Calculated properties

- LaMg$_{2}$PtGe (I4mm, no. 107): r2SCAN unscreened free-carrier plasma energy ħω_p 4.38 eV, smallest eigenvalue of the unscreened plasma frequency tensor 4.22 eV, lowest-energy plasmon 12.34 eV, LSPR quality factor −ε′/ε″ (λ = 633 nm) 0.25, solar absorptance of an opaque sample 44 %, VLT (10 nm film) 26 %
- LaIrPO (P4/nmm): r2SCAN unscreened free-carrier plasma energy ħω_p 3.31 eV, smallest eigenvalue of the unscreened plasma frequency tensor 0.66 eV, lowest-energy plasmon 4.40 eV, interband absorption onset energy 0.47 eV, transparency bandwidth above the plasmon resonance 0.00 eV, solar absorptance of an opaque sample 64 %
- LaMgInSn (Pmmm, no. 47): r2SCAN unscreened free-carrier plasma energy ħω_p 5.35 eV, smallest eigenvalue of the unscreened plasma frequency tensor 5.09 eV, lowest-energy plasmon 12.37 eV, LSPR quality factor −ε′/ε″ (λ = 633 nm) 0.63, solar absorptance of an opaque sample 33 %, VLT (10 nm film) 25 %
- YPd$_{4}$In$_{3}$ (P4/mmm, no. 123): r2SCAN unscreened free-carrier plasma energy ħω_p 6.10 eV, lowest-energy plasmon 11.52 eV, LSPR quality factor −ε′/ε″ (λ = 633 nm) 0.25, solar absorptance of an opaque sample 38 %, VLT (10 nm film) 36 %, bandwidth of hyperbolic dispersion 0.00 eV